Calculated properties

| formula | symmetry | functional | remark | result |
|---|---|---|---|---|
| B₃Sc | No. 51 | r²SCAN | - | shear modulus 169 GPa; tensile modulus 392 GPa |
| cubic SrS(100) grown on tetragonal ZnSnAs₂(110), coincidence cell 2 | - | r2SCAN+rVV10 | - | separation work 0.362 J m⁻²; minimum atom–atom distance between film and substrate 2.57 angstrom; interface dipole -1.03 eV |
| hexagonal La2O3 | P-3m1 | G0W0 with the Bethe-Salpeter equation (from r2SCAN) | - | lowest zero-momentum exciton energy E_X (G0W0/BSE) 5.42 eV |
| 4H-SiC channel with an a-Y₀.₆Ge₀.₄O₁.₂₄N₀.₃₁ dielectric | - | r2SCAN with hybrid band edges | a learned potential made the glass | hole tunneling barrier 1.56 eV |